Calculated properties

RPBE predicts that H diffusion along the Σ3(112)[1-10] symmetric tilt GB in fcc Ir (remark: the same calculation in r2SCAN missed its lab check) has an energy change on segregation from the lowest-energy site in bulk Ir (negative if energetically favourable) of -0.61 eV.
r2SCAN gives Al diffusion along the coincidence interface of Ir(111) with N-terminated TiN(111) (matched at 16:13 surface cells, rotated by 13.9°, TiN strained by 0.8% and 0.8%) (remark: this method missed its lab check; an idealized interface) an energy change on segregation from the lowest-energy site in bulk Ir (negative if energetically favourable) of -0.81 eV.